tetragonal Cu2NiPt [P4/mmm, No. 123]
functional: vdW-DF2
remark: doubtful
⟨vF⟩: 2.179 10⁵ m/s

tetragonal RhMnHf2 [P4/mmm, No. 123], +1.6% uniaxial strain along [110]
functional: GGA-PBEsol
remark: doubtful
⟨vF⟩: 3.829 10⁵ m/s

1T-SiTe2, +1% uniaxial strain along [11-20]
functional: HSE06+D3(BJ)
⟨vF⟩: 5.513 10⁵ m/s
energy relative to the unstrained structure: 0.094 meV per atom
uniaxial stress σ (positive in tension): 0.405 GPa

SrLiCu2 [R-3m]
functional: r2SCAN+SOC
⟨vF⟩: 6.229 10⁵ m/s

trigonal Ti2S [P-3m1, No. 164], on the lattice of Zr2S
functional: optB88-vdW
remark: doubtful
⟨vF⟩: 1.870 10⁵ m/s

tetragonal AuTiZr [I4mm, No. 107], on the lattice of ZrTiPd
functional: DFT-LDA
⟨vF⟩: 3.091 10⁵ m/s

cubic CdCu3 [Pm-3m, No. 221], on the lattice of Au3Cd
functional: r2SCAN+rVV10+SOC
remark: doubtful
⟨vF⟩: 10.70 10⁵ m/s

trigonal CuLa2 [P-3m1, No. 164]
functional: r²SCAN
remark: doubtful
⟨vF⟩: 3.426 10⁵ m/s
polarization-averaged intraband plasma energy: 3.877 eV
in-plane Drude plasma frequency: 3.652 eV
mean ρ0 × λ over crystal directions: 15.04 10⁻¹⁶ Ω m²
ab-plane ρ × λ: 16.63 10⁻¹⁶ Ω m²

α-IrV [Cmmm, No. 65]
functional: DFT-LDA
⟨vF⟩: 2.913 10⁵ m/s

hcp Co [P63/mmc], +2% uniaxial strain along [1-100]
functional: mBEEF
remark: doubtful
⟨vF⟩: 3.649 10⁵ m/s

tetragonal InPdTiMg [P4mm, No. 99]
functional: DFT-LDA
remark: doubtful
⟨vF⟩: 2.691 10⁵ m/s

tetragonal InNbTa2 [P4/mmm, No. 123], on the lattice of Zr2NbIn
functional: HSE12
remark: doubtful
⟨vF⟩: 4.428 10⁵ m/s

orthorhombic AlSnInSc [Pmmm, No. 47]
functional: GGA-PBEsol
remark: doubtful
⟨vF⟩: 5.954 10⁵ m/s

tetragonal NiRhLu2 [P4/mmm, No. 123]
functional: DFT-LDA
⟨vF⟩: 5.411 10⁵ m/s

tetragonal Al2In [I4/mmm, No. 139]
functional: r²SCAN
remark: doubtful
⟨vF⟩: 12.13 10⁵ m/s

Pd2GeSi [P4mm]
functional: rSCAN
remark: doubtful
⟨vF⟩: 7.497 10⁵ m/s

tetragonal InAuSc2 [P4/mmm, No. 123]
functional: HISS
remark: doubtful
⟨vF⟩: 6.890 10⁵ m/s

tetragonal Pd2CuMg [P4/mmm, No. 123]
functional: GGA-PBEsol
⟨vF⟩: 7.256 10⁵ m/s

tetragonal Cu2Nb [I4/mmm, No. 139]
functional: rMS-RPBEl
remark: doubtful
⟨vF⟩: 5.154 10⁵ m/s

tetragonal PdHf [P4/nmm, No. 129]
functional: r2SCAN+SOC
remark: doubtful
⟨vF⟩: 2.662 10⁵ m/s

tetragonal AuAg [P4/nmm, No. 129], on the lattice of AgIn
functional: GGA-PBEsol
remark: doubtful
⟨vF⟩: 10.69 10⁵ m/s

rhombohedral Al2CuRu [R3m, No. 160]
functional: revTPSS
remark: doubtful
⟨vF⟩: 4.728 10⁵ m/s

CrS [P63/mmc]
functional: GGA-PBEsol
remark: not the ground state; doubtful
⟨vF⟩: 3.068 10⁵ m/s

ZrS [P4/nmm]
functional: rev-vdW-DF2
remark: doubtful
⟨vF⟩: 4.859 10⁵ m/s

cubic AlZnAgSc [F-43m, No. 216], +2% biaxial strain in the (001) plane
functional: GGA-PBEsol
⟨vF⟩: 7.563 10⁵ m/s
energy relative to the unstrained structure: 3.008 meV per atom
average in-plane stress (σxx + σyy)/2 (tensile > 0): 1.738 GPa

Mg2ScAu [P4mm]
functional: r2SCAN+SOC
remark: doubtful
⟨vF⟩: 5.887 10⁵ m/s

MgScPtRh [F-43m]
functional: GGA-PBEsol
⟨vF⟩: 4.101 10⁵ m/s
modulus of rigidity (Hill average): 40.21 GPa
Hill-averaged Young's modulus: 110.5 GPa
elastic stiffness coefficient c11: 165.5 GPa
elastic stiffness coefficient c12: 135.7 GPa
elastic stiffness coefficient c44: 76.00 GPa

hexagonal GaAs [P6_3/mmc, No. 194]
functional: HSE
remark: doubtful
⟨vF⟩: 10.16 10⁵ m/s

tetragonal AlAg [I4_1/amd, No. 141], on the lattice of AgIn
functional: rVV10
remark: doubtful
⟨vF⟩: 9.883 10⁵ m/s

cubic RhPd3 [Pm-3m, No. 221]
functional: vdW-DF2
remark: doubtful
⟨vF⟩: 2.177 10⁵ m/s

L13 CuPt3
functional: rSCAN
remark: doubtful
⟨vF⟩: 4.936 10⁵ m/s

PdIn [P63/mmc]
functional: WC
remark: doubtful
⟨vF⟩: 8.704 10⁵ m/s